DFT results

At the HISS level, the Ir_Hf defect in monoclinic HfO₂ (No. 14) (spin-polarized, total moment 1 μB at charge state 0 and 0 μB at charge state -1) shows a mass-weighted displacement ΔQ between the charge states (0/-1) of 1.65 amu^½ Å and a largest displacement of an atom between the charge states (0/-1) of 0.10 Å.
According to LAK ΔSCF on r2SCAN geometries, an O atom (of a hydroxyl; neighbours Zn at 1.87 Å (which has 4 O), Zn at 1.93 Å (4 O); H at 0.989 Å; 0.99 Å from the defect) at interstitial H (charge +1; as a hydroxyl; nearest metals Zn at 2.4 Å, Zn at 2.5 Å, Zn at 2.7 Å, In at 3.1 Å and Ga at 3.4 Å) in amorphous InGaZnO4 of low density (5.53 g/cm³) (remark: a learned potential made the glass; includes a lasting rearrangement of the glass; without the cell's charged background, about 0.2 eV higher per unit of positive charge) has a core-level O 1s binding-energy shift (relative to its element's mean in the defect-free film) of 0.71 eV.
At the transition-state theory on optB88-vdW//r2SCAN+rVV10 level, the reaction RuO4 → RuO3* + O* at a full inhibitor layer of butylphosphonic acid (bound by BuPO3H2 → PC4H10O3* + ½ H2; 5.7 per nm²), less one molecule per cell, on bare (0001) face of ruthenium (1.57 nm² supercell, gas pressure 10 Pa) (remark: not checked against measurements; from a constrained structure, not a true saddle; other bonds change too; the adsorbed precursor is ionized, so this holds only at about one per cell; the rate leaves out the wait in a deeper state, so may be far too fast; the reference layer relaxed to a lower form; the top may be a constrained point on the way into the layer; with estimated vibrations) shows a Arrhenius activation energy of the reaction from the adsorbed state (250 °C) of 0.13 eV and a log10 of the rate constant of the reaction from the adsorbed state in s⁻¹ (250 °C) of 10.4.
According to hybrid DFT (HSE06), the molecular O₂ interstitial defect in amorphous InZnO (In/Zn = 1/1) (at a site beside a void where it rests at charge -1 as a superoxide ion, with O bonded to Zn at 1.99 Å, Zn at 2.09 Å, and O bonded to Zn at 2.32 Å, In at 2.41 Å, Fermi level at the conduction band minimum, against O2 gas) (remark: a learned potential made the glass; not checked against measurements, and a related check on crystals missed; without dispersion; one site in one model) has a formation energy (charge -1) of 1.37 eV.